DFT results

ordered InI<sub>0.5</sub>Br<sub>0.5</sub> (space group Amm2)
functional: r2SCAN+rVV10
hole mass in the heaviest direction: 1.28 mₑ
holes' distance to the next band at their edge: 1.44 eV
electrons' least distance to the next band, among the states near their edge: 1.12 eV
holes' least distance to the next band, among the states near their edge: 1.20 eV

Cs2Pt3Te2Se2 (space group R3m)
functional: r2SCAN with spin-orbit coupling
spin splitting at the valence edge in r2SCAN: 12 meV
spin splitting at the conduction edge in r2SCAN: 43 meV
valley splitting of the valence edge in r2SCAN: 12 meV

Pb3V4O13 (space group P3), wavelength: 1064
functional: crystal optics for second-harmonic generation (r2SCAN's bands, shifted to HSE06's gap)
birefringence at 1064 nm: 0.054
shortest phase-matched harmonic: 810 nm

Au1 Li1 Sc2 Sn2 (space group P-4m2)
functional: r2SCAN+rVV10
density: 6.80 g/cm³
cohesive energy: 4.08 eV/atom
states at Fermi level: 0.143 per eV per atom